At the r2SCAN+rVV10 level, the band of the symmetric N-C stretch of CH3 bonded to N (mixed with the Si-O stretch of OH bonded to Si; Si-N stretch of N bonded to two C and Si; the lower in wavenumber of 2 such; one mode per cell) at the reacting site after the step O-H* + SiMe2(NMe2)2 → O-SiMe(NMe2)2* + CH4 on amorphous SiO2 surface with 4.1 OH groups per nm² (simulation cell of 1.5 nm²) (remark: such values missed their lab check in r2SCAN+rVV10; one small patch, and a learned potential made the glass; the product may have lower forms) shows a harmonic frequency of 963 cm⁻¹.